Simulation summary

MS-B86bl gives an As substitutional on Be in Be2Hf (P6/mmm) (1 in 24) a substitution energy of -2.2 eV.
PET-MAD-S 1.6 (machine-learned potential) predicts that a W substitutional on Zr in ScHfZr2N (P2/m) (1 in 12) has a substitution energy of 1.6 eV.
BEEF-vdW gives a Mg substitutional on Ni in CsCl-type NiAl (1 in 16) a substitution energy of 2.0 eV.
r2SCAN+D3(BJ)-ATM+SOC predicts that a Ta substitutional on Ti in Ti3AlC (Pm-3m) (1 in 24) has a substitution energy of 0.7 eV.
DFT-PBEsol predicts that a Hg substitutional on In (site 2 of 3) in Pt3In2 (P63/mmc) (1 in 16) (remark: doubtful) has a substitution energy of 1.1 eV.
DFT-r2SCAN gives a Sc substitutional on Ti (11-fold site) in TiMnGe (Ima2) (1 in 12) (remark: doubtful) a substitution energy of -0.1 eV.
DFT-r2SCAN gives a P substitutional on Se (site 5 of 5) in Hg6SSe5 (P1) (1 in 10) a substitution energy of 1.3 eV.
DFT-PBEsol predicts that Fe substituting for Rh in Mg3TiRh4 (P4/mmm) (1 in 16) has a substitution energy of 1.9 eV.
DFT-r2SCAN predicts that a Zr substitutional on Co in L10 CoPt (1 in 16) has a substitution energy of -2.4 eV.
PBEsol+D3(BJ) gives Si substituting for C in SrCO3 (Imm2) (1 in 8) (remark: doubtful: it includes the strain energy of another functional's geometry) a substitution energy of -1.1 eV.
DFT-r2SCAN gives a Cu substitutional on Ru in RuN2 (Pnnm) (1 in 8) a substitution energy of 0.8 eV.
DFT-r2SCAN gives a Cl substitutional on F (2-fold site) in a sheet of PtOF2 (1 in 16) (remark: doubtful: the cell isn't fully relaxed) a substitution energy of 1.4 eV.
DFT-HSE06 gives a Hg substitutional on Tl (9-fold site) in GdTl9Te6 (I4/m) (1 in 18) (remark: doubtful: it includes the strain energy of another functional's geometry) a substitution energy of 1.0 eV.
r2SCAN+rVV10 predicts that Mn substituting for Ti in TiO2-II (Pbcn) (1 in 8) has a substitution energy of 4.2 eV.
r2SCAN+SOC gives a Sb substitutional on N in β-TaNO (1 in 16) (remark: doubtful: it includes the strain energy of another functional's geometry) a substitution energy of 9.7 eV.
rVV10 predicts that a Zn substitutional on Mo in 2H-MoS2 (1 in 18) has a substitution energy of 4.9 eV.
DFT (LDA) predicts that a Ru substitutional on Y in YB6 (Pm-3m) (1 in 8) (remark: doubtful: it includes the strain energy of another functional's geometry) has a substitution energy of 5.2 eV.
DFT-PBEsol predicts that a Bi substitutional on Na (next to 8 Na) in ordered Na0.625Li0.375 (Im-3m) (1 in 20) (remark: doubtful) has a substitution energy of -1.2 eV.
DFT-r2SCAN predicts that a Sn substitutional on Mg (12-fold site) in BaMg6Al2 (P4/mmm) (1 in 48) has a substitution energy of -0.6 eV.
r2SCAN-L gives a Ge substitutional on Al in AgAuAl2O4 (P-6m2) (1 in 8) (remark: doubtful: it includes the strain energy of another functional's geometry) a substitution energy of 4.9 eV.
rSCAN predicts that a Hf substitutional on Y in thortveitite-type Y2Si2O7 (1 in 6) (remark: doubtful: it includes the strain energy of another functional's geometry) has a substitution energy of 2.7 eV.
DFT-r2SCAN predicts that a Cl substitutional on Br in a sheet of CaOBr (1 in 8) has a substitution energy of -0.5 eV.
DFT-HSE06 gives a P substitutional on Bi in Sr2Ca2SbBiO (I4mm) (1 in 5) a substitution energy of -0.2 eV.
DFT-PBEsol gives a S substitutional on P (site 1 of 2) in AlB3P2As2 (P3m1) (1 in 8) a substitution energy of 1.4 eV.
r2SCAN+rVV10 predicts that a Hf substitutional on Ta (site 3 of 4) in Ta4V2C3 (P3m1) (1 in 16) (remark: doubtful: it includes the strain energy of another functional's geometry) has a substitution energy of 0.1 eV.
DFT-HSE06 predicts that Pd substituting for Fe in D019 Fe3Ga (P63/mmc) (1 in 18) (remark: doubtful: it includes the strain energy of another functional's geometry) has a substitution energy of -1.1 eV.
MS0 gives an Ag substitutional on Au in TiCo4Au (F-43m) (1 in 4) (remark: doubtful: it includes the strain energy of another functional's geometry) a substitution energy of 0.7 eV.
DFT-r2SCAN gives Sr substituting for Ba in BaGa4 (I4/mmm) (1 in 5) a substitution energy of 0.2 eV.
DFT-PBEsol gives a Nb substitutional on W (next to 6 V and 2 W) in V3W5 (Im-3m) (1 in 20) a substitution energy of 0.2 eV.
DFT-HSE06 predicts that a Nb substitutional on vanadium in V2WFe (Fm-3m) (1 in 16) has a substitution energy of 0.5 eV.
rMS-RPBEl gives a Li substitutional on In in D022 Pd3In (1 in 8) (remark: doubtful: it includes the strain energy of another functional's geometry) a substitution energy of 1.3 eV.
r2SCAN+rVV10 gives a Ba substitutional on Ca in cubic antiperovskite Ca3GeO (Pm-3m) (1 in 21) (remark: doubtful: it includes the strain energy of another functional's geometry) a substitution energy of 1.0 eV.